Calculated properties

Within LDA, rhombohedral Mo2Ti2V [R-3m] is found to have a mean density of states in a window of roughly ±0.2 eV centred on EF of 1.294 states/eV per atom.